Simulation summary

Task: estimate the r2SCAN+rVV10 result for Ba6YO7 in R-3, No. 148.
Answer: shear modulus 42 GPa and Young's modulus (Y) 108 GPa

Task: estimate the the study of doping limits (r2SCAN, against HSE06's band edges) result for SrCa(CO3)2 in Pmc21.
Answer: n-type doping limit (E_CBM − EF) 2.00 eV